DFT results

We ran hybrid DFT (HSE06) on a Mg atom occupying a Zr lattice site in monoclinic ZrO2 (charge -1, spin 1/2, about C1 symmetry, nucleus: Zr with 7 O at 2.03 to 2.25 Å, 2.2 Å from the atom with the most spin) (remark: this charge is never the stable one; the isotropic part is numerically unsure by about 3 MHz; the isotropic part lacks core polarization) and found that its ⁹¹Zr principal hyperfine coupling constant of smallest magnitude is 11.1 MHz, its A(⁹¹Zr) principal value (middle in magnitude) is 11.5 MHz and its zirconium-91 principal hyperfine coupling (largest in magnitude) is 13.4 MHz. We ran r2SCAN + harmonic transition-state theory on a defect-free O site near the amorphous Al2O3/bixbyite In2O3(001) heterointerface (1.1 Å into the amorphous Al2O3 from interface 2, total charge +1, reaction: O-H → H on another O, sought towards the channel's middle) (remark: one path at one site in one model; only H's modes are counted; no tunnelling; not checked against measurements) and found that its H/D KIE for the forward step at 125 °C is 3.6, its H/D KIE for the forward step at 400 °C is 2.3, its deuterium kinetic isotope effect (kH/kD) for the backward reaction at 125 °C is 3.6 and its deuterium kinetic isotope effect (kH/kD) for the backward reaction at 400 °C is 2.4. We ran ωB97M-V/C-PCM//B3LYP-D4 on the aqueous cleavage of the Si-Cl bond of Si(OSiH3)(OH)2-Cl (a cluster model of SiO2 with leftover Cl) by HF (explicit solvation by 3 further H2O, 1 mol dm⁻³ etchant, by an associative mechanism) (remark: this method missed its lab check; the change with temperature is unreliable) and found that its log10 of the Eyring rate constant per bond (s⁻¹) at 80 °C and 1 M etchant is 4.3. When an O atom (in C3H2CoNO4; bonded to C; one of 3 alike) of reacted Co(CO)3(NO) (turned into C3HCoNO4 (with H from the slab, on H and Ru)) on Ru(0001), with a full layer of H in fcc hollows (coverage 0.99 per nm²) is calculated with r2SCAN on r2SCAN+rVV10 geometries (remark: other products may be lower), the initial-state Bader charge of O (no core hole) is -1.14 e and the highest minus lowest initial-state O 1s core-level shift (CLS) among like atoms is 0.23 eV. When hexamethyldisilazane adsorbed on model SiOCH: methylated a-SiO2, 2.8 Si-CH3 nm⁻², 1.4 OH nm⁻² (1.45 nm² supercell, gas pressure 10 Pa) is calculated with transition-state theory on rev-vdW-DF2//r2SCAN+rVV10 (remark: not checked against measurements; one patch of a glass that a learned potential made; the slab may have a lower form), the log10 of the equilibrium fractional coverage of the molecular (non-dissociated) precursor state at 250 °C, ignoring its reactions is -6.3. When an extra Co atom in amorphous Si2N2O (charge 0, mean over cells) is calculated with r2SCAN+rVV10 on r2SCAN geometries (remark: not checked against measurements; a learned potential made the glass; charge or spin leaves the guest in some cells; an electronic state is unsure; the guest binds to a flaw of the glass in some cells), the migration barrier over 10 Å from the lowest-energy site is 2.45 eV. When an O atom (bonded to 1 Ga and 3 Zn; 3.80 Å from the defect) at interstitial H (charge +1; as a hydroxyl; nearest metals Zn at 2.4 Å, Zn at 2.5 Å, Zn at 2.6 Å, Zn at 2.8 Å and Zn at 2.9 Å) in amorphous In-Ga-Zn-O (In:Ga:Zn = 1:3:6) is calculated with DFT (r2SCAN) (remark: such values missed their lab check; a learned potential made the glass; includes a lasting rearrangement of the glass; the sign means little, as η is near 1), the nuclear quadrupole coupling constant C_Q of ¹⁷O is 1.89 MHz and the asymmetry ηQ of the quadrupole coupling tensor is 0.90. We ran B2GP-PLYP-D3(BJ)//ωB97X-D3(BJ) on gaseous TaOCl (name: chlorooxotantalum) (remark: not checked against measurements; a ground state's spin is unsure; lacks the spin-orbit correction) and found that its ionization energy without geometry relaxation is 7.88 eV, its AIE is 7.76 eV, its VEA is 1.56 eV and its EA_ad is 1.72 eV. We ran RPBE on Rh6/Rh(111) (lowest total energy among the structures sampled, no cluster-surface reaction) (remark: the same calculation in r2SCAN+rVV10 missed its lab check; its magnetic state differs between methods) and found that its per-atom dissociation energy of the supported cluster into isolated adatoms is 0.70 eV, its binding energy of one atom to the rest of the adsorbed cluster, relative to an isolated adatom (positive if bound) is 1.10 eV, its E/atom above the bulk metal is 0.65 eV, its cluster binding energy per atom with respect to atoms in vacuum (> 0 if bound) is 4.34 eV, its dissociation energy into adsorbed 4-atom and 2-atom clusters is 1.51 eV and its dissociation energy into adsorbed 3-atom and 3-atom clusters is 1.42 eV. When CH4 on suspended monolayer hexagonal BN (molecular adsorbate, areal density 0.74 nm⁻²) is calculated with rev-vdW-DF2//r2SCAN+rVV10 (remark: not checked against measurements), the electronic adsorption energy ΔE_ads, exothermic negative is -0.12 eV. When a free-standing (110) film of 5 cation layers cut from polar orthorhombic (Pca21) Hf0.5Zr0.5O2 (polar axis c, Hf and Zr in alternate planes, bare) is calculated with one-shot HSE06 on r2SCAN+rVV10 orbitals and geometries (remark: not checked against measurements; the k-mesh can miss a band edge), the depth of the bulk conduction band minimum below the higher of the two surface vacuum levels is 1.35 eV and the E_vac − E_CBM(bulk) at the face with the lower vacuum level is 1.08 eV. When tricarbonyl(trimethylenemethane)ruthenium adsorbed on a full inhibitor layer of trimethoxy(propyl)silane (bound by Si(nPr)(OMe)3 → SiC5H13O2* + CH2O* + ½ H2; 2.0 per nm²), less one molecule per cell, on clean W(110) surface (simulation cell cross-section 1.48 nm²) is calculated with transition-state theory on rev-vdW-DF2//r2SCAN+rVV10 (remark: not checked against measurements; the adsorbed molecule has taken so much charge that it has all but reacted; the reference layer relaxed to a lower form; with estimated vibrations), the Arrhenius desorption activation energy of the intact molecule at 250 °C is 4.24 eV, the log10(k_des/s⁻¹) for molecular desorption at 150 °C is -30.2, the log10(k_des/s⁻¹) for molecular desorption at 250 °C is -20.5 and the log10(k_des/s⁻¹) for molecular desorption at 350 °C is -14.0. We ran HSE06 on r2SCAN+rVV10 geometries on layered hexagonal (held flat) AlN with La on 25% of the cation sites (stress-free, one quasi-random Al36La12N48 cell) (remark: not checked against measurements) and found that its total energy relative to the wurtzite structure is 315.9 meV per formula unit. When the gas-phase reaction SiCl3(CH2CH2CH3) + HOSiH2OSiH2OH → SiCl2(CH2CH2CH3)(OSiH2OSiH2OH) + HCl (path: proton relay through the neighboring OH; second reactant: a molecular model of a pair of neighbouring silanols; surface modeled: silica) is calculated with PBE0-D3(BJ)//ωB97X-D3(BJ) (remark: not checked against measurements; the direct proton transfer may be lower; part of the path wasn't followed, so the barrier may be higher), the ΔH‡(298 K) relative to separated reactants on the singlet surface is 49.4 kJ mol⁻¹. When trivalent Si center back-bonded to two N atoms and one O atom near the Si(001)/Si4O5N2 interface (1.9 Å into the amorphous Si4O5N2 from interface 1, total charge 0, reaction: Si• + H2O → Si-OH + H) is calculated with hybrid DFT (HSE06) (remark: one path at one site in one model; an end point may not be fully relaxed; more than one step, with one saddle converged; not checked against measurements), the back-reaction barrier, Eb,rev is 0.70 eV. When a C atom occupying a Si lattice site in titanium silicide TiSi2 in Fddd (a < b < c axis setting) is calculated with DFT (r2SCAN) (remark: not checked against measurements), the formation energy relative to the most stable C site in the extreme Ti-rich limit, where a native defect has zero formation energy is 0.40 eV, the formation energy relative to the most stable C site in the extreme Si-rich limit, where a native defect has zero formation energy is 2.24 eV and the relative formation energy of C (most stable site = 0) at chemical potentials midway between the two limits is 1.32 eV.